PET-OMAD-S (machine-learned potential) predicts that Ca$_2$AgAu$_3$Si$_2$S$_8$ [No. 3] has a formation enthalpy of -0.78 eV per atom.